DFT results

| formula | system | method | remark | result |
|---|---|---|---|---|
| Mo(110) (clean surface) | Cl atom (in ClMoO; bonded to Mo, and to Mo of the surface) of reacted MoOCl4 (split into ClMoO (on Mo) and 3 × Cl (on Mo)), coverage 0.89 per nm² | PBEsol ΔSCF on r2SCAN+rVV10 geometries | its lab check passed, but had no case like this; other products may be lower | Fermi-referenced Cl 2p3/2 XPS binding energy calibrated to a single measured peak 198.93 eV |
| OH-terminated α-quartz SiO2(0001) with 9.7 OH nm⁻² as geminal silanols | Cl atom (bonded to Zr; one of 4 alike) of intact adsorbed ZrCl4, coverage 0.70 per nm² | r2SCAN ΔSCF on r2SCAN+rVV10 geometries | its lab check passed, but had no case like this | Cl 2p3/2 binding energy (referenced to the vacuum level of the adsorbate-free surface, calibrated to one measured line) 204.17 eV |